Calculated properties

| Compound | Symmetry | Case | Theory | Remark | Result |
|---|---|---|---|---|---|
| ScVAu4 | P4/mmm | (101) surface, 12.8 Å film | PBEsol | - | theoretical band gap 0.0 eV |
| CaRh2GaGe | #129 | - | LDA | - | theoretical band gap 0.0 eV |
| YPt5Pd2 | #55 | Ni incorporated on the Pd sublattice (NiPd), 1 in 8 | r2SCAN | - | lattice constant a 5.645 Å; lattice constant b 11.50 Å; lattice constant c 3.977 Å; mean distance from the doped site to its 12 nearest neighbours 2.814 Å; change in volume per atom -0.447 % |
| AgGeTaO5 | #15 | neutral H at an interstitial site (H_i), 32-atom cell, from the pure elements | HSE06 | doubtful: it includes the strain energy of another functional's geometry | defect formation energy 1.8 eV |
| ordered YTe0.5Se0.5 | #160 | Br incorporated on the Se sublattice (BrSe), 1 in 7 | HSE06 | doubtful | density of states within about 0.4 eV of the Fermi level 0.368 states/eV per atom |
| Sc2Rh4ZnGa | P4/mmm | neutral Sc-on-Ga antisite, 32-atom cell | r2SCAN | - | mean outward shift of the defect site's first shell of neighbours 0.024 Å; largest shift of a host atom 0.056 Å |
| Ga2AlPSb2 | #119 | - | r2SCAN | - | lattice constant a 4.183 Å; lattice constant c 17.82 Å |
| TiPdGe | #189 | Ag incorporated on the Ge sublattice (AgGe) (next to 6 Pd and 3 Ti), 1 in 9 | r2SCAN | - | lattice constant a 6.621 Å; lattice constant c 3.725 Å; mean distance from the doped site to its 9 nearest neighbours 2.678 Å; change in volume per atom 1.107 % |
| NaMoO3F | P21/m | (010) surface, 3.7 Å film | PBEsol | - | theoretical smallest direct gap 3.833 eV |
| BaCa2Mg9 | C2/m | Cd substituting for Mg (site 2 of 3), 1 in 27 | PBEsol | - | substitution energy -0.4 eV |
| FeIrCo4(110) | #47 | 8.2 Å film | PBEsol | not the ground state | work function 5.3 eV |
| calcium tungsten oxide(101) | #88 | 14.2 Å film | HLE17 | - | electron affinity 3.7 eV |